Compound, Symmetry, Case, Method, Remark, Result
ZnBeTe₂ (110), "Pmn2₁, orthorhombic", "outermost layer ZnBeTe₂, subsurface ZnBeTe₂", r2SCAN+rVV10, -, direction-averaged surface stress (tensile positive) 0.2 N/m
BiSe₂, "C2/m, monoclinic", small electron polaron, r2SCAN+rVV10, no self-trapped carrier was found, polaron stabilization energy 0.00 eV
TaW₈Mo₃ (001), "C2/m, monoclinic", "outermost layer W₂Mo, subsurface W₂Mo and TaW₂", r2SCAN, -, work function φ 4.73 eV
La₂Ni₂In (100), "P4/mbm, tetragonal", "outermost layer La, subsurface Ni", r2SCAN, -, outward shift δz of outer La atoms with respect to mid-slab 0.02 Å